Calculated properties

PtNi2CuAl4 [P4mm], (110) surface, 8.2 Å film by SG4 → electron work function 4.7 eV
CaPtSi [P213], (001) surface, 9.5 Å film by DFT (PBEsol) → electron work function 3.8 eV
V3N2 [R-3c] by DFT (PBEsol) (remark: without LO-TO splitting) → ω_max(Γ) 663 cm⁻¹
MgScAu2 [P63/mmc], neutral Mg vacancy, 32-atom cell, from the pure elements by hybrid DFT (HSE06) (remark: doubtful: it includes the strain energy of another functional's geometry) → defect formation enthalpy ΔHf 1.9 eV